Calculated properties

Q: What does PBE give for Hf3Zr3C2N4 (Amm2)?
A: The excess enthalpy over a mechanical mixture of I4/mmm Zr3CN2 and I4/mmm Hf3CN2 is 1.189 meV/atom.